Calculated properties

HSE06 hybrid DFT predicts that substitutional Nb at the W site in a freestanding 2H-WSe2 monolayer under a tensile biaxial strain of 4% (remark: not checked against measurements) has an E_f (q = 0) relative to bcc Nb and bcc W of -1.26 eV.

HSE06 hybrid DFT gives Mn_Mo–V_Se complex in free-standing monolayer 2H-MoSe2 (remark: a hybrid suits the metal reservoir poorly; not checked against measurements) a formation energy when neutral (from α-Mn, bcc Mo and solid Se) of 3.91 eV.

rev-vdW-DF2 predicts that atomic titanium adsorbed on suspended monolayer 2H-MoS2 subjected to 4% equibiaxial tension (remark: not checked against measurements) has a charge-neutral formation energy, hcp Ti reference of 1.51 eV.

r2SCAN+rVV10 predicts that Ta substituting for W in free-standing monolayer 2H-WS2 (remark: not checked against measurements) has an E_f (q = 0) relative to bcc Ta and bcc W of -0.57 eV.